Computed values

rock-salt SYb in Fm-3m, no. 225, (1 1 0) slab, terminated by half a plane of SYb, with SYb beneath
functional: DFT-r2SCAN
work function Φ: 2.37 eV